First-principles data

Ba1 Mn1 P2 S8 (P$\bar{3}$) by DFT (r2SCAN) => Mn quadrupolar coupling constant C$_{Q}$ (absolute value) 5.76 MHz, highest-frequency Mn NQR line 1.73 MHz, zz component of the P electric-field-gradient tensor in its principal axis system -1.93 ×10²¹ V/m², quadrupole asymmetry parameter for phosphorus 0.00
Ca1 F5 Ru1 (C2/c) by DFT (r2SCAN) => Ru quadrupolar coupling constant C$_{Q}$ (absolute value) 201 MHz, highest-frequency Ru NQR line 56.7 MHz
C13H14CuN4O2S (P-1) by r²SCAN+rVV10 => S quadrupolar coupling constant C$_{Q}$ (absolute value) 33.3 MHz, highest-frequency S NQR line 16.8 MHz
Br1 Ca2 Ga1 (P2$_{1}$/m) by r²SCAN+rVV10 => Br quadrupolar coupling constant C$_{Q}$ (absolute value) 4.69 MHz, highest-frequency Br NQR line 2.65 MHz
Ca5 Ga2 Mg1 (I4/mcm) by DFT (r2SCAN) => Ga quadrupolar coupling constant C$_{Q}$ (absolute value) 17.4 MHz, highest-frequency Ga NQR line 9.32 MHz
C$_{24}$H$_{30}$B$_{2}$N$_{2}$O$_{2}$ (P$\bar{1}$) by r²SCAN+rVV10 => O quadrupolar coupling constant C$_{Q}$ (absolute value) 9.25 MHz, highest-frequency O NQR line 2.66 MHz, zz component of the N electric-field-gradient tensor in its principal axis system -4.10 ×10²¹ V/m², quadrupole asymmetry parameter for nitrogen 0.42, N quadrupolar coupling constant C$_{Q}$ (absolute value) 2.03 MHz, highest-frequency N NQR line 1.73 MHz
Hf2O (Pnnm) by DFT (r2SCAN) => O quadrupolar coupling constant C$_{Q}$ (absolute value) 0.685 MHz, highest-frequency O NQR line 0.192 MHz
F5 Ga1 Hf1 (C2/c) by DFT (r2SCAN) => Hf quadrupolar coupling constant C$_{Q}$ (absolute value) 2763 MHz, highest-frequency Hf NQR line 575 MHz
NiRu2Ga3 (P4/mmm) by DFT (r2SCAN) => Ru quadrupolar coupling constant C$_{Q}$ (absolute value) 7.49 MHz, highest-frequency Ru NQR line 2.25 MHz
SrMg2Au (Cmcm) by DFT (r2SCAN) => Mg quadrupolar coupling constant C$_{Q}$ (absolute value) 4.95 MHz, highest-frequency Mg NQR line 1.35 MHz
As1 Na1 Sr1 (Pnma) by r²SCAN+rVV10 => Sr quadrupolar coupling constant C$_{Q}$ (absolute value) 34.4 MHz, highest-frequency Sr NQR line 5.74 MHz, zz component of the As electric-field-gradient tensor in its principal axis system 4.03 ×10²¹ V/m², quadrupole asymmetry parameter for arsenic 0.23, As quadrupolar coupling constant C$_{Q}$ (absolute value) 30.3 MHz, highest-frequency As NQR line 15.3 MHz
Cu1 La1 P2 (Fmm2) by DFT (r2SCAN) => Cu quadrupolar coupling constant C$_{Q}$ (absolute value) 3.64 MHz, highest-frequency Cu NQR line 1.83 MHz